Compound  Symmetry  System  Theory  Remark  Result
sphalerite ZnSe  -  In incorporated on the Zn sublattice, charge +1, atom: Zn with 4 Se at 2.44 to 2.49 Å, 4.1 Å from the defect  PBEsol ΔSCF on r2SCAN geometries  such values missed their lab check, which had only other elements  ΔE_B(Zn 2p) relative to the perfect crystal 0.35 eV
Mg(HSO₄)(H₂O)₅⁺ (aq)  -  octahedral, singlet, ligand bound by 1 sulfuryl O, protonated at sulfuryl O; ligand, in any protonation state: sulfate  ωB97M-V/SMD//B3LYP-D4 with no outer waters  -  HOMO level -10.821 eV; LUMO energy (may be a diffuse state) 0.381 eV; implicit solvation energy -498.4 kJ/mol; μ about the COM 27.14 D
cubic Au  Fm3̄m, cubic  substitutional W solute on the Au site at a coherent (111) twin boundary  r²SCAN  this method missed its lab check  change in fault energy per 1% of sites, estimated for a dilute random solid solution 3.1 mJ/m²
reaction Ni(iPr-dad)2(g) + 10 CH3CH(CH3)OH(g) → Ni(s) + 10 CH3C(CH3)O(g) + 4 HCN(g) + 12 CH4(g)  -  iPr-dad: 1,4-diisopropyl-1,4-diazabutadiene  optB88-vdW//rev-vdW-DF2  this method missed its lab check, putting depositions too far uphill  E_elec(products) − E_elec(reactants) 3.89 eV; reaction Gibbs energy at 200 °C with all gaseous species at partial pressures of 1 bar -9.61 eV; reaction Gibbs energy at 300 °C with all gaseous species at partial pressures of 1 bar -12.04 eV; reaction Gibbs energy at 400 °C with all gaseous species at partial pressures of 1 bar -14.46 eV
a free-standing (110) film of 10 cation layers cut from rock salt (Fm-3m) ZnO  -  2×2 cell, with 3 HF taken up on each face per 51 Å² cell  r2SCAN+rVV10  not checked against measurements  cation layer 1–2 spacing (surface layer = 1, avg. of both sides) 1.704 Å; cation layer 2–3 spacing (surface layer = 1, avg. of both sides) 1.440 Å; cation layer 3–4 spacing (surface layer = 1, avg. of both sides) 1.544 Å; cation layer 4–5 spacing (surface layer = 1, avg. of both sides) 1.482 Å; cation layer 5–6 spacing (surface layer = 1, avg. of both sides) 1.526 Å
Hf₂Si₂O₅N₂ glass  -  reaction Hf-O + H2 → Hf-H + H-O of one molecule with one Hf-O bond, at one 1.96 Å bond picked for a low transition state, with the attacked Hf bonded to 4 O and 2 N, and the leaving O to 1 Si and 1 Hf at an angle of 131° to the bond  r2SCAN+rVV10  a learned potential made the glass; the attacked bond doesn't fully break  zero-point vibrational energy (ZPVE) correction to the saddle-point energy relative to the free molecule and the gas-free glass 0.13 eV
an In vacancy near the interface of Al2O3 on In0.5Ga0.5As(110)  -  7.0 Å into the In0.5Ga0.5As from interface 2, the lower (110) face of In0.5Ga0.5As against Al2O3, at a site bonded to 4 As  r²SCAN  one site in one model; the defect moves or rebonds away from this site; the same calculation in HSE06 missed its lab check  effective correlation energy U (negative for negative-U behavior), charge state +2 -0.58 eV; effective correlation energy U (negative for negative-U behavior), charge state +1 0.92 eV; effective correlation energy U (negative for negative-U behavior), charge state 0 -0.42 eV
SiO₂/Si(001) interface (model 2)  -  Si dangling bond (backed by three Si, a centre of the Pb family) near the interface, 1.2 Å into the Si from interface 2, total charge 0, reaction: Si• + H2 → Si-H + H  HISS  one path at one site in one model; the same calculation in HSE06 missed its lab check  ΔE_rxn (separated reactants → separated products) 1.07 eV
silver (111) surface, bare before adsorption, with 10.4 × 10¹⁴ O atoms/cm² adsorbed  -  reaction O(g) → O(surface), 0.86 nm² cell  r2SCAN+rVV10  this method missed its lab check; a rebuilt layer, which a real surface needn't reach  avg. reaction energy, zero to current coverage -3.39 eV
cubic C  Fd3̄m, cubic  substitutional O atom next to a substitutional Ge atom, charge -1, spin 1/2, about C1 symmetry, nucleus: C with 3 C at 1.48 to 1.49 Å, with the most spin  DD-PBE0 on HSE06 geometries  -  A_iso(¹³C) 149 MHz; ¹³C anisotropic hyperfine parameter b (A∥ = a + 2b) 71.7 MHz; Voronoi atomic spin population ρ 0.599 electrons
bare β-Ga2O3(010)  -  surface Ga atom (bonded to 3 O, and to N of the adsorbate; 0.1 Å below the adsorbate-free surface's top heavy atom; one of 2 alike) beside intact adsorbed SiMe2(NMe2)2, coverage 0.73 per nm²  r2SCAN ΔSCF on r2SCAN+rVV10 geometries  its lab check passed, but had no case like this; the surface is metastable, as it has a lower form; at best metastable, as a reacted form is lower  Ga 2p3/2 BE shift from the substrate signal 0.02 eV; initial-state Ga 2p3/2 chemical shift referenced to the substrate signal 0.16 eV; Ga 2p3/2 XPS shift due to final-state effects, measured from the substrate's own peak -0.14 eV
amorphous In-Ga oxide (In:Ga = 1:1)  -  O atom (bonded to 1 In and 2 Ga; 3.44 Å from the defect) at an O vacancy holding two H (charge +2; as one H on metal and a hydroxyl; the missing O was bonded to 2 In and 1 Ga; nearest metals Ga at 1.8 Å, In at 2.3 Å, In at 2.9 Å, In at 3.7 Å and Ga at 3.7 Å)  r²SCAN  such values missed their lab check; a learned potential made the glass  NQCC C_Q for ¹⁷O 4.92 MHz; EFG asymmetry parameter η 0.39
Sc(Me-amd)3 adsorbed on Al/Sc-terminated Al3Sc(111) precovered with 2.0 Me-amd per nm²  -  2.03 nm² cell, Me-amd: N,N'-dimethylacetamidinate  optB88-vdW//rev-vdW-DF2  the same calculation in rev-vdW-DF2 missed its lab check on clean surfaces  surface binding energy of the adsorbate, E_b (negative if bound) -1.10 eV
fluorinated rutile SnO2(110), with 4.7 terminal F and 4.7 bridging F per nm²  -  recoil ejection of O from the surface, kick along the outward normal to the O atom, which has 3 O-Sn bonds to the surface and lies 2.02 Å below the highest atom, 1.29 nm² cell at 0 K, one trajectory after a recoil of 9.171 eV  r2SCAN molecular dynamics  -  out-of-plane kinetic energy of the oxygen atom at 5.19 fs 8.45 eV; out-of-plane kinetic energy of the oxygen atom at 10.84 fs 6.04 eV; out-of-plane kinetic energy of the oxygen atom at 16.76 fs 3.06 eV; out-of-plane kinetic energy of the oxygen atom at 27.05 fs 1.55 eV; out-of-plane kinetic energy of the oxygen atom at 40.04 fs 1.01 eV; out-of-plane kinetic energy of the oxygen atom at 54.34 fs 0.96 eV
4H-SiC  P6₃mc, hexagonal  H in an interstitial position next to antisite Si on the C sublattice, on the hexagonal site of C, net spin 1 μB at charge 0 and 0 μB at charge -1, in a metastable form at charge -1  HSE06  one charge is never the lowest (negative U); such barriers missed their lab check, and real ones can be far lower  classical activation energy for electron capture at charge 0, from the CC diagram 0.23 eV; Marcus barrier for conduction-band electron capture by the 0 charge state 0.10 eV; classical hole capture barrier at charge -1 from the configuration coordinate diagram 0.86 eV; Marcus barrier for hole capture in charge state -1 0.31 eV
H₃PO₄-mediated splitting of the Zr–O bond in the ZrF₃-OSi(OH)₃ cluster model of zirconium silicate in aqueous media  -  3 further explicit waters, etchant at 1 mol/L, a path on which the metal first binds the new group  LC-ωPBE-D3(BJ)/SMD//B3LYP-D4  this method missed its lab check; the metal has fewer neighbors than in many solids, so may react far more easily than its film; the metal may hold too few waters; ωB97M-V's barriers on metals are below measured ones; forms with a further bridge, which can be much lower, were left out  overall free-energy barrier ΔG‡ (25 °C, largest climb from the reactants or any earlier minimum) 31.1 kJ/mol; log10 of the Eyring rate constant per bond (s⁻¹) at 25 °C and 1 M etchant 7.4